SOGGA gives Sb at the Cu position ($\mathrm{Sb_{Cu}}$) in orthorhombic CaCu$_{2}$O$_{3}$ in Pmmn, no. 59 (1 out of 16) (remark: doubtful: it includes the strain energy of another functional's geometry) a ΔE$_{sub}$ of -0.5 eV.
TM predicts that Sb substituting for Ge (site 2 of 4) in SnSi2Ge3 in P-4m2 (1 in 12) (remark: doubtful: it includes the strain energy of another functional's geometry) has a ΔE$_{sub}$ of 0.9 eV.
MACE-MPA-0 (machine-learned potential) gives W at the Mo position ($\mathrm{W_{Mo}}$) (site 2 of 2) in tetragonal Mo$_{3}$V$_{5}$ in P4/mmm, no. 123 (1 out of 12) a ΔE$_{sub}$ of 0.1 eV.
DFT (PBEsol) predicts that Cu at the Ru position ($\mathrm{Cu_{Ru}}$) in tetragonal AlRu$_{2}$Si in P4/mmm, no. 123 (1 out of 16) (remark: doubtful) has a ΔE$_{sub}$ of 0.9 eV.
r2SCAN+D3(BJ) predicts that I at the At position ($\mathrm{I_{At}}$) (site 3 of 3) in monoclinic At$_{4}$Ta in C2/m, no. 12 (1 out of 24) has a ΔE$_{sub}$ of -0.3 eV.
MACE-MPA-0 (machine-learned potential) gives Fe at the Al position ($\mathrm{Fe_{Al}}$) (2-fold site) in hexagonal Al$_{9}$BaNi$_{2}$ in P6/mmm, no. 191 (1 out of 18) a ΔE$_{sub}$ of 0.7 eV.
r2SCAN+SOC gives Se substituting for Ge in zinc-blende SiGe in F-43m (1 in 27) (remark: doubtful: it includes the strain energy of another functional's geometry) a ΔE$_{sub}$ of 1.5 eV.
DFT (PBEsol) predicts that Cd at the Sn position ($\mathrm{Cd_{Sn}}$) (6-fold site) in rhombohedral CaSn$_{2}$ in R$\bar{3}$m, no. 166 (1 out of 16) has a ΔE$_{sub}$ of 0.3 eV.
SevenNet-l3i5+D3(BJ) (machine-learned potential) predicts that F at the O position ($\mathrm{F_{O}}$) (site 5 of 5) in triclinic Li$_{4}$O$_{5}$Te in P$\bar{1}$, no. 2 (1 out of 20) has a ΔE$_{sub}$ of -0.8 eV.
HSE06 hybrid DFT predicts that Li at the Zn position ($\mathrm{Li_{Zn}}$) (site 2 of 3) in orthorhombic Al$_{3}$InSr$_{2}$Zn$_{4}$ in C222, no. 21 (1 out of 12) (remark: doubtful) has a ΔE$_{sub}$ of 0.4 eV.
r2SCAN meta-GGA predicts that Fe substituting for Ti in Ti3Al in P63/mmc (1 in 18) has a ΔE$_{sub}$ of 0.6 eV.
r2SCAN meta-GGA predicts that Au substituting for Ru in La3Ru in Pnma (1 in 8) has a ΔE$_{sub}$ of -0.8 eV.
GAM predicts that Nb substituting for Ag in AgAlO2 in Pna21 (1 in 8) (remark: doubtful: it includes the strain energy of another functional's geometry) has a ΔE$_{sub}$ of 1.6 eV.
HSE06 hybrid DFT predicts that Tc at the Os position ($\mathrm{Tc_{Os}}$) in monoclinic Cl$_{6}$HOs in C2/m, no. 12 (1 out of 4) (remark: doubtful: it includes the strain energy of another functional's geometry) has a ΔE$_{sub}$ of -1.1 eV.
GAM gives Mo at the W position ($\mathrm{Mo_{W}}$) in trigonal P$_{2}$TiW in P$\bar{3}$m1, no. 164 (1 out of 9) (remark: doubtful: it relaxed to a cell whose proportions differ from the given one's by over 8%) a ΔE$_{sub}$ of -0.4 eV.
PET-OMat-S (machine-learned potential) predicts that Ag substituting for Cu in Pd5CuIn2 in Pbam (1 in 4) has a ΔE$_{sub}$ of 0.1 eV.
DFT (PBEsol) predicts that Bi substituting for Nb in Ba2LaNbO6 in C2/m (1 in 4) has a ΔE$_{sub}$ of 6.5 eV.
OFR2 gives Re at the Ir position ($\mathrm{Re_{Ir}}$) in A15 IrTi$_{3}$ (1 out of 8) (remark: doubtful: it includes the strain energy of another functional's geometry) a ΔE$_{sub}$ of 1.8 eV.
DFT (PBEsol) gives P at the N position ($\mathrm{P_{N}}$) (site 1 of 6) in trigonal AlInN$_{6}$Sc$_{4}$ in P3m1, no. 156 (1 out of 24) a ΔE$_{sub}$ of 3.7 eV.
r2SCAN meta-GGA gives Al at the Ta position ($\mathrm{Al_{Ta}}$) in D022 Pd$_{3}$Ta (1 out of 9) a ΔE$_{sub}$ of -0.5 eV.
HSE06 hybrid DFT gives W at the Sr position ($\mathrm{W_{Sr}}$) (site 1 of 2) in trigonal LiO$_{9}$Ru$_{2}$Sr$_{3}$ in P$\bar{3}$, no. 147 (1 out of 9) (remark: doubtful: it includes the strain energy of another functional's geometry) a ΔE$_{sub}$ of 2.7 eV.
r2SCAN meta-GGA predicts that Ba at the Cs position ($\mathrm{Ba_{Cs}}$) in trigonal As$_{2}$CsK$_{2}$Rb$_{3}$ in P3m1, no. 156 (1 out of 4) has a ΔE$_{sub}$ of -0.4 eV.
MACE-MPA-0 (machine-learned potential) gives Mo at the vanadium position ($\mathrm{Mo_{V}}$) (site 2 of 3) in tetragonal IrV$_{7}$ in I4/mmm, no. 139 (1 out of 28) a ΔE$_{sub}$ of -0.1 eV.
HSE06 hybrid DFT gives Co at the vanadium position ($\mathrm{Co_{V}}$) in tetragonal MgO$_{4}$V$_{2}$ in I4$_{1}$/amd, no. 141 (1 out of 8) (remark: doubtful: it includes the strain energy of another functional's geometry) a ΔE$_{sub}$ of 3.1 eV.